Computed values

We ran DFT (r2SCAN) on Fe2 Mn1 Pd6 (C2/m, no. 12) and found that its E_f is -0.2 eV per atom. When Cu1 F8 Li2 Rh1 (Cmmm, no. 65) is calculated with DFT (r2SCAN), the E_f is -2.3 eV per atom. We ran DFT (r2SCAN) on LaRh2P2 (I4/mmm) and found that its E_f is -1.2 eV per atom. When Cs2 Mn1 Te6 U2 (C2/m, no. 12) is calculated with r2SCAN+rVV10, the E_f is -1.0 eV per atom. We ran r2SCAN+rVV10 on Cs8 I5 P1 (I-4, no. 82) and found that its E_f is -1.4 eV per atom. We ran DFT (r2SCAN) on Ag2 Ce1 In1 (Fm-3m, no. 225) and found that its E_f is -0.4 eV per atom. When MnNp2Cl8 (C2/m) is calculated with r2SCAN+U+rVV10, the E_f is -2.2 eV per atom. When La6 Pt5 (C2/m, no. 12) is calculated with DFT (r2SCAN), the E_f is -1.2 eV per atom. We ran DFT (r2SCAN) on H6 Ru1 U1 (R-3m, no. 166) and found that its E_f is -0.3 eV per atom. When PaAmO4 (P4/mmm) is calculated with DFT (r2SCAN), the E_f is -3.8 eV per atom. We ran r2SCAN+U on Mo1 Nb3 O24 P6 (R3, no. 146) and found that its E_f is -2.7 eV per atom. When H6 La1 Na1 Ni1 (P3m1, no. 156) is calculated with DFT (r2SCAN), the E_f is -0.4 eV per atom. We ran r2SCAN+rVV10 on Cl6 La1 Li1 Tl2 (P21/c, no. 14) and found that its E_f is -2.0 eV per atom. When B1 La1 Pt1 Rh3 (P6/mmm, no. 191) is calculated with DFT (r2SCAN), the E_f is -0.7 eV per atom. When Co2 Ir1 Ta1 (I-4m2, no. 119) is calculated with DFT (r2SCAN), the E_f is -0.3 eV per atom. When Ba2 O6 Sn1 Ta1 (I4/m, no. 87) is calculated with DFT (r2SCAN), the E_f is -2.8 eV per atom. We ran DFT (r2SCAN) on As2 Co1 Sc2 (P63/mmc, no. 194) and found that its E_f is -1.1 eV per atom. We ran DFT (r2SCAN) on Mg1 Sc6 Te2 (P-62m, no. 189) and found that its E_f is -0.5 eV per atom. We ran DFT (r2SCAN) on Bi1 In2 O8 Ru1 (Cmmm, no. 65) and found that its E_f is -1.3 eV per atom. We ran DFT (r2SCAN) on Hf2CoCu3Al2 (P3m1) and found that its E_f is -0.4 eV per atom. Experiment gives Sr(BF4)2 (phase not stated) a formation enthalpy of -921 kcal/mol (298 K). When strontium tetrafluoroborate (C2/m, no. 12) is calculated with DFT (r2SCAN), the E_f is -3.5 eV per atom. When Mn2CrV3(PO4)6 (P1) is calculated with r2SCAN+U, the E_f is -2.5 eV per atom. When LiY2TaO6 (R3) is calculated with DFT (r2SCAN), the E_f is -3.4 eV per atom. We ran DFT (r2SCAN) on UFe6Ga6 (Immm) and found that its E_f is -0.2 eV per atom.